Calculated properties

formula	space group	functional	result
monoclinic Sc₅Ir₂ intermetallic	C2/c, No. 15	DFT-r2SCAN	electrons per atom (filled shells, Sc 3d) 1.8; band centre from the Fermi level (filled shells, Sc 3d) -1.96 eV; electrons per atom (filled shells, Ir 5d) 8.2; band centre from the Fermi level (filled shells, Ir 5d) -3.13 eV
orthorhombic cesium magnesium palladium fluoride (CsMgPdF₅)	Imma, No. 74	DFT-r2SCAN	electrons per atom (filled shells, Cs 5p) 6.0; band centre from the valence band top (filled shells, Cs 5p) -7.19 eV; electrons per atom (filled shells, Pd 4d) 8.4; band centre from the valence band top (filled shells, Pd 4d) -2.13 eV; electrons per atom (filled shells, F 2p) 5.7; band centre from the valence band top (filled shells, F 2p) -4.60 eV
triclinic Cu₂Se₃O₆	P1̄, No. 2	r2SCAN+rVV10	electrons per atom (filled shells, Cu 3d) 9.3; band centre from the valence band top (filled shells, Cu 3d) -2.06 eV; electrons per atom (filled shells, Se 4p) 2.6; band centre from the valence band top (filled shells, Se 4p) -5.08 eV; electrons per atom (filled shells, O 2p) 4.7; band centre from the valence band top (filled shells, O 2p) -4.69 eV
NaAc(TeO3)2	C2/c	DFT-r2SCAN	electrons per atom (filled shells, Ac 6d) 1.0; band centre from the valence band top (filled shells, Ac 6d) -2.96 eV; electrons per atom (filled shells, Ac 5f) 0.4; band centre from the valence band top (filled shells, Ac 5f) -2.46 eV; electrons per atom (filled shells, Te 5s) 1.3; band centre from the valence band top (filled shells, Te 5s) -8.09 eV